Calculated properties

r2SCAN meta-GGA predicts that Mo substituting for Al at the Σ5 (310)[001] symmetric tilt grain boundary in CsCl-type NiAl (3.86 solute atoms per nm²) has a shortest Mo-Ni distance of 2.64 Å, a shortest Mo-Al distance of 2.78 Å, a shortest Mo-Mo distance of 2.86 Å and an expansion normal to the boundary, relative to the clean one of 0.07 Å.